Calculated properties

- NbMo2Pt2Si6 (Cm): r²SCAN Si-site bond length averaged over the 12 nearest neighbours 2.780 Å
- monoclinic Cu5Si (pentacopper silicide) (#12): r²SCAN Si-site bond length averaged over the 12 nearest neighbours 2.532 Å